DFT results

Crystal, System, Functional, Remark, Result
magnesium-doped 4H-SiC (P6_3mc) containing 1.3×10²¹ cm⁻³ of substitutional Mg_Si (2.78% of that sublattice), "neutral dopant in a periodic supercell, quasi-cubic site with 4 C neighbors, undoped r2SCAN lattice parameters, 3m site symmetry, without SOC", r²SCAN, "not checked against measurements; another form is close in energy, and other methods may prefer it; the valence band edge is ill-defined", "calculated center energy of the second-lowest minority-spin in-gap band relative to E_v 0.64 eV; calculated E_min − E_VBM of the second-lowest minority-spin in-gap impurity band 0.47 eV; calculated upper band edge of the second-lowest minority-spin defect band in the gap, relative to the valence band top 0.74 eV; filling of the second-lowest minority-spin dopant-induced band in the gap 0.0 %; magnesium fraction of the 2nd-lowest minority-spin impurity band in the gap 5 %; projected weight on the magnesium dopant's neighbours of the second-lowest minority-spin impurity band in the band gap 47 %"
"InAlP2:C (P-4m2, 12.5% of Al sites, [C] = 1.4×10²¹ cm⁻³)", "chemically ordered alloy, supercell of neutral dopants, lattice constants from undoped r2SCAN, m dopant site, SOC not included", TASK on r2SCAN geometries, "not checked against measurements; another form is close in energy, and other methods may prefer it; the valence band edge is ill-defined", "calculated center energy of the second-lowest minority-spin in-gap band relative to E_v 1.71 eV; calculated E_min − E_VBM of the second-lowest minority-spin in-gap impurity band 1.58 eV; calculated upper band edge of the second-lowest minority-spin defect band in the gap, relative to the valence band top 1.79 eV; filling of the second-lowest minority-spin dopant-induced band in the gap 0.0 %; carbon fraction of the 2nd-lowest minority-spin impurity band in the gap 34 %; projected weight on the carbon dopant's neighbours of the second-lowest minority-spin impurity band in the band gap 21 %"
"SiC (polytype 3C, space group F-43m, dopant Cd, Si-site dopant occupancy 6.25%, concentration 3.0×10²¹ cm⁻³)", "periodically doped with neutral impurities, r2SCAN cell parameters from before doping, excluding SOC", TASK on r2SCAN geometries, not checked against measurements; its carriers are neither clearly free nor bound; the valence band edge is ill-defined, "calculated center energy of the second-lowest minority-spin in-gap band relative to E_v 0.68 eV; calculated E_min − E_VBM of the second-lowest minority-spin in-gap impurity band 0.49 eV; calculated upper band edge of the second-lowest minority-spin defect band in the gap, relative to the valence band top 0.89 eV; filling of the second-lowest minority-spin dopant-induced band in the gap 5 %; cadmium fraction of the 2nd-lowest minority-spin impurity band in the gap 18 %; projected weight on the cadmium dopant's neighbours of the second-lowest minority-spin impurity band in the band gap 40 %"
P3̅m1 HfS2 with As at 1.7×10²¹ cm⁻³ on 5.56% of S sites, "neutral dopants periodically arranged in the layered bulk, cell fixed to the undoped r2SCAN+rVV10 one, spin-orbit interaction omitted", TASK on r2SCAN+rVV10 geometries, not checked against measurements; its carriers are neither clearly free nor bound; the valence band edge is ill-defined, "calculated center energy of the second-lowest minority-spin in-gap band relative to E_v 0.51 eV; calculated E_min − E_VBM of the second-lowest minority-spin in-gap impurity band 0.20 eV; calculated upper band edge of the second-lowest minority-spin defect band in the gap, relative to the valence band top 0.87 eV; filling of the second-lowest minority-spin dopant-induced band in the gap 24 %; arsenic fraction of the 2nd-lowest minority-spin impurity band in the gap 34 %; projected weight on the arsenic dopant's neighbours of the second-lowest minority-spin impurity band in the band gap 21 %"
cadmium-doped 4H-SiC (P6_3mc) containing 1.3×10²¹ cm⁻³ of substitutional Cd_C (2.78% of that sublattice), "periodic neutral impurity centers of 3m symmetry, hexagonal site with a first shell of 4 Si, pristine r2SCAN lattice vectors, non-SOC calculation", HSE06 on r2SCAN geometries, "not checked against measurements; another form is close in energy, and other methods may prefer it", "calculated center energy of the second-lowest minority-spin in-gap band relative to E_v 2.31 eV; calculated E_min − E_VBM of the second-lowest minority-spin in-gap impurity band 2.01 eV; calculated upper band edge of the second-lowest minority-spin defect band in the gap, relative to the valence band top 3.17 eV; filling of the second-lowest minority-spin dopant-induced band in the gap 75 %; cadmium fraction of the 2nd-lowest minority-spin impurity band in the gap 30 %; projected weight on the cadmium dopant's neighbours of the second-lowest minority-spin impurity band in the band gap 31 %"